## tetragonal LaIrGe in P4/nmm
r²SCAN+rVV10 results
V/N: 22 Å^3/atom

## rhombohedral Sr3Zn3BiAs2H3 in R3
HSE06 hybrid DFT results
V/N: 20 Å^3/atom

## rhombohedral In2Ga3N3Bi2 in R3m
PET-MAD-S 1.6 (machine-learned potential) results
V/N: 20 Å^3/atom

## rhombohedral Lu2N in R-3m
HSE06 hybrid DFT results
minimum optical phonon frequency ω_min at the Γ point (imaginary modes negative): 102.4 cm^-1

## triclinic Ag2InAlSeS3 in P1
PET-OMat-S (machine-learned potential) results
shear modulus (VRH average): 16.78 GPa
Hill Young's modulus E_H: 45.60 GPa
ν (Hill average): 0.359
speed of sound (longitudinal, polycrystalline): 4.084 km s⁻¹
v_t (polycrystal): 1.918 km s⁻¹
Debye temperature from elastic wave velocities: 222.1 K

## monoclinic PtCl3I in C2/m, -1.2% (001) biaxial strain
LC-ωPBE+SOC results
computed direct gap E_g,dir: 6.141 eV

## monoclinic Pb2Cd2S3Te in Cm, [010] axis strained uniaxially by -0.8%
PET-MAD-S 1.6 (machine-learned potential) results
remark: without LO-TO splitting
top zone-centre optical mode: 240 cm^-1

## tetragonal CsRbCaCl4 in I4mm, +1.2% (001) biaxial strain
MS2 results
V/N: 35 Å^3/atom